Compound & Symmetry & Case & Method & Remark & Result \\
\hline
MgVAsO6 & Cm & - & HSE & doubtful: it includes the strain energy of another functional's geometry & energy relative to the composition-weighted average of MgV2O6 and MgAs2O6 in their C2/m forms -21.32 meV atom⁻¹ \\
Ba2PtH6(110) surface & Cmce & 8.2 Å thin film & AM05 & - & calculated band gap 2.17 eV \\
CoNi3Si8 & Pmmm & - & GGA-PBEsol & - & calculated band gap 0.00 eV \\
SnSi2Ge3 & P3m1 & neutral Si on the Ge site (Si_Ge) (next to 3 Si and 1 Sn), 24-site supercell, all Δμ = 0 relative to the elemental phases & LDA+SOC & doubtful: it includes the strain energy of another functional's geometry & ΔE_f 0.13 eV \\
Cd5HgS6 & Pm & neutral vacancy on the S sublattice (V_S) (site 3 of 6), 24-site supercell, all Δμ = 0 relative to the elemental phases & GGA-PBEsol & - & ΔE_f 1.97 eV \\
Hf6FeGa2 & P-62m & neutral Ga on the Hf site (Ga_Hf) (13-fold site), 27 atoms/cell & r²SCAN & - & density of electronic states g(E) within roughly 0.4 eV on either side of the Fermi level 0.842 states/eV per atom \\
TaWS4 & Pm & ultrathin sheet, 2-layer stack & r2SCAN+D3(BJ) & - & cleaving energy 0.53 J/m^2 \\
RbAlGeO4 & P63 & - & GGA-PBE & - & static ε_r 6.7 \\